Computed values

Compound & Symmetry & System & Theory & Remark & Scandium-45 quadrupole coupling constant (QCC) [MHz] \\
\hline
m-zirconium oxide & - & Nb atom occupying a Zr lattice site complexed with a Sc atom occupying a Zr lattice site, charge +1, spin 1/2, about C1 symmetry, nucleus: Sc with 7 O at 2.12 to 2.31 Å, part of the defect, 2.2 Å from the atom with the most spin & PBEsol on HSE06 geometries & not checked against measurements; a lower, rearranged state exists & 13.0 \\
HfO2 & Pca21 & N on O's site next to Sc on Hf's site, charge +3, spin 1/2, on the O site with 3 Hf at a mean 2.10 Å, about C1 symmetry, nucleus: Sc with 6 O at 1.96 to 2.27 Å and 1 N at 2.29 Å, part of the defect, 2.29 Å from the atom with the most spin & r2SCAN on HSE06 geometries & not checked against measurements; the electron may be partly the host's own & -32.6 \\